Simulation summary

Ni3TeP3Cl3 (R3), under uniaxial strain of +1.6% in the [0001] direction / r2SCAN meta-GGA / D(E) averaged from about 0.2 eV below to about 0.2 eV above EF: 0.613 states/eV per atom
ZrNb3Mo2C3 (zirconium niobium molybdenum carbide) (P3m1) / DFT-LDA / D(E) averaged from about 0.2 eV below to about 0.2 eV above EF: 0.501 states/eV per atom
Li2PbPBi (P4mm) / DFT (PBE) / D(E) averaged from about 0.2 eV below to about 0.2 eV above EF: 0.369 states/eV per atom
Ga4C (R-3m) / r2SCAN meta-GGA / D(E) averaged from about 0.2 eV below to about 0.2 eV above EF: 0.255 states/eV per atom / structural energy difference relative to the P-43m form: -91.06 meV/atom
Li2AuSn (F-43m) / PBEsol+D3(BJ) / D(E) averaged from about 0.2 eV below to about 0.2 eV above EF: 0.253 states/eV per atom / average vF: 10.54 10⁵ m/s
Cu2CdSnO4 (copper cadmium tin oxide) (P-3m1), [1-100], [11-20] shear strain component = +2.4% / DFT (PBEsol) / D(E) averaged from about 0.2 eV below to about 0.2 eV above EF: 0.427 states/eV per atom / spin polarisation of the electronic states near the Fermi level: -37.21 % / maximum spin magnetic moment on a single atom: 0.179 Bohr magnetons / total energy per atom referenced to zero strain: 0.907 meV/atom / shear stress: 0.820 GPa
Co3Pd3In2Sn2 (Pmm2) / PBE+rVV10L / D(E) averaged from about 0.2 eV below to about 0.2 eV above EF: 0.851 states/eV per atom / spin polarisation of the electronic states near the Fermi level: -32.07 % / maximum spin magnetic moment on a single atom: 1.168 Bohr magnetons
Cu-In compound CuIn4 (C2/m) / RPBE / D(E) averaged from about 0.2 eV below to about 0.2 eV above EF: 0.440 states/eV per atom
Hg3STe2 (P3m1), using the Cd3STe2 cell parameters / DFT (PBEsol) / D(E) averaged from about 0.2 eV below to about 0.2 eV above EF: 0.062 states/eV per atom
ZrVS4 (P-6m2), +1% biaxial strain in the (0001) plane, other dimensions held / DFT (PBE) / D(E) averaged from about 0.2 eV below to about 0.2 eV above EF: 0.341 states/eV per atom / spin polarisation of the electronic states near the Fermi level: -49.65 % / maximum spin magnetic moment on a single atom: 0.827 Bohr magnetons
MoSiC2 (R3m) / r2SCAN+rVV10 / D(E) averaged from about 0.2 eV below to about 0.2 eV above EF: 0.362 states/eV per atom / average vF: 3.249 10⁵ m/s
Mg-Hg-Cu compound MgHgCu (Imma) / DFT (PBE) / D(E) averaged from about 0.2 eV below to about 0.2 eV above EF: 0.331 states/eV per atom
ordered Zr0.4Ti0.6N (C2/m), under an applied pressure of 4.5 GPa / SCAN / D(E) averaged from about 0.2 eV below to about 0.2 eV above EF: 0.394 states/eV per atom
fcc Cu / revPBE / D(E) averaged from about 0.2 eV below to about 0.2 eV above EF: 0.299 states/eV per atom / average vF: 11.17 10⁵ m/s
Si (Pm-3m) / GFN1-xTB (tight binding) / D(E) averaged from about 0.2 eV below to about 0.2 eV above EF: 0.630 states/eV per atom / average vF: 8.106 10⁵ m/s
Ru-Fe-V compound Ru2FeV (Fm-3m) / r2SCAN meta-GGA / D(E) averaged from about 0.2 eV below to about 0.2 eV above EF: 0.372 states/eV per atom / average vF: 4.287 10⁵ m/s / spin polarisation of the electronic states near the Fermi level: -28.16 % / maximum spin magnetic moment on a single atom: 3.301 Bohr magnetons
Rb2PdAgF6 (rubidium palladium silver fluoride) (I4/mmm), under uniaxial strain of -1% in the [001] direction / PW91 / D(E) averaged from about 0.2 eV below to about 0.2 eV above EF: 0.379 states/eV per atom / total energy per atom referenced to zero strain: 0.306 meV/atom / uniaxial stress (tension positive): -0.659 GPa
Mn4N (Pm-3m) / r2SCAN meta-GGA / D(E) averaged from about 0.2 eV below to about 0.2 eV above EF: 0.849 states/eV per atom / spin polarisation of the electronic states near the Fermi level: -65.88 % / maximum spin magnetic moment on a single atom: 3.900 Bohr magnetons; vs expt.: ordered moment 3.53 μB (antiperovskite, powder, for Mn, 300 K, corner site Mn(I), neutron diffraction)
gamma-TiCu, under uniaxial strain of -1.5% in the [110] direction / DFT (PBEsol) / D(E) averaged from about 0.2 eV below to about 0.2 eV above EF: 0.595 states/eV per atom / average vF: 3.988 10⁵ m/s / total energy per atom referenced to zero strain: 2.030 meV/atom
ordered Ta0.5Nb0.5Si (R-3m), using the TaMoSi2 cell parameters / r2SCAN meta-GGA / D(E) averaged from about 0.2 eV below to about 0.2 eV above EF: 0.557 states/eV per atom / average vF: 5.451 10⁵ m/s
bct Sn (I4/mmm) / DFT (PBEsol) / D(E) averaged from about 0.2 eV below to about 0.2 eV above EF: 0.511 states/eV per atom / average vF: 15.87 10⁵ m/s / C11: 61.72 GPa / C12: 48.42 GPa / C13: 50.65 GPa / C33: 46.30 GPa
ordered PdGe0.5Si0.5 (Pmc21), uniaxially strained by +2% along [001], zero transverse strain / DFT (PBEsol) (remark: doubtful) / D(E) averaged from about 0.2 eV below to about 0.2 eV above EF: 0.251 states/eV per atom
Nb-Ti compound NbTi (Cmmm) / DFT (PBEsol) / D(E) averaged from about 0.2 eV below to about 0.2 eV above EF: 1.660 states/eV per atom / average vF: 3.704 10⁵ m/s
Ag-In compound AgIn2 (C2/m) / DFT (PBEsol) / D(E) averaged from about 0.2 eV below to about 0.2 eV above EF: 0.380 states/eV per atom / average vF: 11.08 10⁵ m/s